First-principles data

CsLiThSe3 [Cmcm]; HSE06, on r²SCAN's cells; HSE06 bandgap deformation potential dE_g/dlnV: 1.07 eV; rate of change of the HSE06 band gap with pressure: -46.0 meV per GPa